ZrTaN (P4/nmm) was studied in DFT (PBEsol), where its near-Fermi-level density of states (DOS, window half-width ≈ 0.4 eV) equals 0.440 states/eV per atom.
Within DFT (PBEsol), BaNiS<sub>3</sub> (P6<sub>3</sub>/mmc) is found to have a near-Fermi-level density of states (DOS, window half-width ≈ 0.2 eV) of 0.335 states/eV per atom, an elastic constant C<sub>11</sub> of 79.35 GPa, an elastic constant C<sub>12</sub> of 26.98 GPa, an elastic constant C<sub>13</sub> of 33.06 GPa, an elastic constant C<sub>33</sub> of 77.08 GPa and an elastic constant C<sub>44</sub> of -7.52 GPa.